Calculated properties

GaAlN2 (R3m), +3.6% biaxial strain in the (0001) plane, other dimensions held by r2SCAN meta-GGA → calculated lowest direct bandgap 2.609 eV
WRh₂Cu (Pmmm) by PET-MAD-S 1.6 (machine-learned potential) → frequency of the lowest Γ-point optical mode (negative values denote imaginary frequencies) 98.41 1/cm
Cu2Al2Te3S (C2) by PET-OMat-S (machine-learned potential) → G_H 24.52 GPa, polycrystalline Young's modulus (Hill) 64.20 GPa, Poisson's ratio (Voigt–Reuss–Hill average) 0.309, longitudinal wave velocity of the polycrystalline aggregate 4.265 km/s, aggregate shear-wave velocity V_S 2.241 km/s, Debye temperature (elastic) 254.1 K
DyIrSi₃ (I4mm) by DFT (PBEsol) → volume 16.8 Å3/atom
Ge₃SiC₄ (Pm) by HSE06 hybrid DFT → volume 12.0 Å3/atom
Hg₃PClI₂ (Pm) by DFT-LDA → frequency of the lowest Γ-point optical mode (negative values denote imaginary frequencies) 24.81 1/cm
Ga₄C₂SSe (I4̄) by vdW-DF3-opt2 → formation energy from the elements -0.14 eV per atom
Rb₄TeSe (P4/mmm) by vdW-DF-cx → formation energy from the elements -1.20 eV per atom
Ga₃AlP₃N (R3m) by N12 → calculated electronic band gap 0.29 eV
Au₂CuAl (Cmmm) by r2SCAN+SOC → formation energy from the elements -0.26 eV per atom
MgGe2O5 (Cmcm) by SevenNet-l3i5 (machine-learned potential) → formation energy from the elements -1.87 eV per atom
AlB4N5 (I-4), +4.5% biaxial strain in the (001) plane, other dimensions held by HSE06 hybrid DFT → calculated lowest direct bandgap 6.370 eV
ScGaAl2N4 (P3m1) by DFT (PBEsol) → volume 11.6 Å3/atom
Pt₃Rh (Pm3̄m) by HSE12 → near-Fermi-level density of states (DOS, window half-width ≈ 0.2 eV) 1.215 states/eV per atom, mean carrier speed at the Fermi energy 4.135 10⁵ m/s
AlClIBr (P1) by r2SCAN+D4 (remark: doubtful: it includes the strain energy of another functional's geometry) → ΔH_mix relative to AlClBr₂ (P1) and AlClI₂ (P1) 8.752 meV/atom
VPdAl₂ (P4/mmm) by HSE06 hybrid DFT → formation energy from the elements -0.58 eV per atom
ZnAl2SnO6 (R3) by MACE-MPA-0 (machine-learned potential) (remark: without LO-TO splitting) → highest phonon wavenumber at q = 0 (without LO–TO splitting) 663 1/cm
NaNCO (R3m), P = 10 GPa by DFT (PBEsol) → conduction-band effective mass 0.60 m_0
Ag₅H₄F (R3̄m) by PET-MAD-S 1.6 (machine-learned potential) → volume 10.8 Å3/atom
Ti₂Ru₃Al (Cmmm) by r2SCAN meta-GGA → formation energy from the elements -0.85 eV per atom
In3BN2P2 (P-4m2), +1.5% biaxial strain in the (001) plane by PET-OMAD-S (machine-learned potential) → volume 16.8 Å3/atom
Mg₂LiTlSe₄ (Cm) by DFT (PBEsol) → reciprocal of the direction-averaged inverse hole effective mass 0.349 m_0, G_H 13.10 GPa, polycrystalline Young's modulus (Hill) 35.23 GPa, Poisson's ratio (Voigt–Reuss–Hill average) 0.345, longitudinal wave velocity of the polycrystalline aggregate 3.499 km/s
CdI2-type ZrTe₂ by LDA (VWN) → near-Fermi-level density of states (DOS, window half-width ≈ 0.2 eV) 0.324 states/eV per atom, mean carrier speed at the Fermi energy 4.391 10⁵ m/s
K₂HfH₆ (P6̄2m), under biaxial strain of +1% in the (0001) plane by TM → volume 12.3 Å3/atom